La4Au3Al (Pmm2)
functional: r2SCAN
rigidity modulus: 14.0 GPa
Young modulus: 39.0 GPa
negative ratio of transverse to axial strain: 0.39
mass per unit volume: 8.66 g/cc
inverse volume compressibility: 61.4 GPa
elastic anisotropy (universal index): 3.8

Sc3RhIn2Al3 (P-62m)
functional: r2SCAN
nearest-neighbour bond length d(Rh–Al): 2.63 Å
nearest-neighbour bond length d(In–Al): 2.75 Å
nearest-neighbour bond length d(Sc–Rh): 2.76 Å

TlSnVCl6 (P312)
functional: r²SCAN+U+rVV10
Tl 6s orbital occupancy per atom: 2.0
centroid of the occupied Tl 6s PDOS (E_VBM = 0): -3.83 eV
Tl 6p orbital occupancy per atom: 0.7
Sn 5s orbital occupancy per atom: 1.9
centroid of the occupied Sn 5s PDOS (E_VBM = 0): -4.89 eV
Sn 5p orbital occupancy per atom: 1.3

Ca6Mg5Zn (Cmmm)
functional: r2SCAN
E_form: -0.1 eV atom⁻¹

Pb2VF8 (C2/m)
functional: r²SCAN+U shifted to the HSE06 gap
n (E ∥ b, λ = 589 nm): 1.69
refractive index n for 589 nm light polarised at 53° to the c axis: 1.71
refractive index for 589 nm light polarised at an angle of 33° to the a-axis: 1.77

MgInAl2 (P4mm)
functional: r2SCAN
mean atoms-in-molecules (AIM) charge on Mg: 1.44 e
mean atoms-in-molecules (AIM) charge on In: -0.70 e
mean atoms-in-molecules (AIM) charge on Al: -0.37 e

La6Ge3TeS2 (C2/m)
functional: r²SCAN+rVV10
band center ε_3p − EF of occupied S states: -3.59 eV

TaGe (Immm)
functional: r2SCAN
unscreened plasma energy of the conduction electrons: 2.68 eV
lowest principal unscreened plasma frequency: 2.45 eV
lowest plasmon excitation energy: 19.35 eV
solar absorptance of an opaque sample: 48 %
luminous transmittance of a 10 nm thick film: 24 %
hyperbolic spectral bandwidth Δ(ħω): 0.00 eV

Ba2In (Pnma)
functional: r2SCAN
logarithmic derivative of the magnetic moment with respect to volume: 10.9
inverse volume compressibility: 12.9 GPa

MnFeCo2 (P4/mmm)
functional: r2SCAN
logarithmic derivative of the magnetic moment with respect to volume: 0.37
inverse volume compressibility: 203 GPa

Sr4Fe3InO12 (Im-3m)
functional: r²SCAN+U
reflectivity for light of wavelength 450 nm: 39 %
reflectivity for light of wavelength 550 nm: 21 %
reflectivity for light of wavelength 633 nm: 16 %
reflectivity for light of wavelength 650 nm: 16 %

NaTeO2Br (P21/m)
functional: r2SCAN
cell volume per atom: 20 Å³/atom

CsRb2Cu3As2 (R-3m)
functional: HSE06
calculated band gap: 2.0 eV

LaIr4Ge2 (P42/mnm)
functional: r2SCAN
Ge NQCC (absolute value): 23.9 MHz
Ge NQR frequency ν_NQR (highest line): 3.99 MHz

Sc4TiCo5 (P4/mmm)
functional: r2SCAN
remark: metallic, and in good metals electrons carry most of the heat
Pugh's ratio B/G: 1.56
longitudinal wave velocity: 5.96 km s⁻¹
shear wave velocity: 3.50 km s⁻¹
vm: 3.88 km s⁻¹
Debye temperature: 468 K
amorphous limit of the lattice thermal conductivity: 1.2 W m-1 K-1

Zr3VFe8 (R3m)
functional: r²SCAN+SOC
local orbital moment on V for spin quantisation along the c axis: -0.062 Bohr magnetons
vanadium orbital moment m_orb for S ∥ a: -0.052 Bohr magnetons

LaNi4Ge2 (R-3m)
functional: r2SCAN
unscreened plasma energy of the conduction electrons: 4.21 eV
lowest principal unscreened plasma frequency: 2.85 eV
lowest plasmon excitation energy: 14.52 eV
plasmonic FOM (−Re ε/Im ε) at 633 nm: 0.29
solar absorptance of an opaque sample: 41 %
luminous transmittance of a 10 nm thick film: 33 %

Pt6CuSn (P4/mmm)
functional: r2SCAN
unscreened plasma energy of the conduction electrons: 4.96 eV
lowest plasmon excitation energy: 23.32 eV
plasmonic FOM (−Re ε/Im ε) at 633 nm: 0.23
solar absorptance of an opaque sample: 35 %
luminous transmittance of a 10 nm thick film: 15 %
hyperbolic spectral bandwidth Δ(ħω): 0.00 eV

C12H20N14Ni (P-1)
functional: r²SCAN+rVV10
magnetic moment on the nickel atom: 1.60 Bohr magnetons

Cs2MgH4 (Pnma)
functional: r2SCAN
magnesium electric field gradient (Vzz): 0.37 ×10²¹ V/m²
electric field gradient asymmetry η at the magnesium nucleus: 0.37
Mg NQCC (absolute value): 1.80 MHz
Mg NQR frequency ν_NQR (highest line): 0.526 MHz

CsCrSnF6 (Cm)
functional: r²SCAN+U
saturation magnetisation μ_0M_s: 0.21 T

Fr3(B12H12)Br (R-3m)
functional: r2SCAN
energy above hull (E_hull): 0.0 meV atom⁻¹
mass per unit volume: 3.74 g/cc
formation energy with SOC: -0.532 eV atom⁻¹

Sc3PdZn3Ge2 (P-62m)
functional: r2SCAN
reflectance trough wavelength: 520 nm
reflectivity at the dip wavelength: 45 %

KNa2AgCl4 (Cmcm)
functional: r²SCAN+rVV10
splitting of the top two valence bands: 0.00 eV

Y3Rh9In3Si2 (P-62m)
functional: r2SCAN
PDOS(EF) of yttrium 4d orbitals per eV per atom of Y: 0.30
PDOS(EF) of rhodium 4d orbitals per eV per atom of Rh: 0.45
PDOS(EF) of indium 5s orbitals per eV per atom of In: 0.030
PDOS(EF) of indium 5p orbitals per eV per atom of In: 0.39
PDOS(EF) of silicon 3p orbitals per eV per atom of Si: 0.20

FeSiP3O11 (R-3c)
functional: r²SCAN+U
mean Bader basin volume V_Bader of Fe: 7.5 Å³
mean Bader basin volume V_Bader of Si: 2.7 Å³
mean Bader basin volume V_Bader of P: 2.8 Å³
mean Bader basin volume V_Bader of O: 15.9 Å³

PbTe5O11 (C2/c)
functional: r2SCAN
mean Bader basin volume V_Bader of Pb: 22.1 Å³
mean Bader basin volume V_Bader of Te: 18.2 Å³
mean Bader basin volume V_Bader of O: 14.7 Å³

RaSrBiAt (R3m)
functional: HSE06
calculated Eg^dir: 1.19 eV
calculated energy gap including spin-orbit interaction: 0.63 eV
calculated smallest direct gap including spin–orbit coupling (SOC): 0.63 eV

ZrCuP (P4/nmm)
functional: r2SCAN
cell volume per atom: 15 Å³/atom

GaBi (P4/nmm)
functional: r²SCAN+rVV10
ε1 at 633 nm: 14
imaginary part of the dielectric function at 633 nm: 23

Y2InGa9 (P4/mmm)
functional: r2SCAN
L* value: 92
colour parameter a*: -1
CIE 1976 b* coordinate: 1
CIE 1976 a,b chroma: 2

Nb4ZnGaC2 (P-6m2)
functional: r2SCAN
ε1 at 633 nm: 4.0
imaginary part of the dielectric function at 633 nm: 15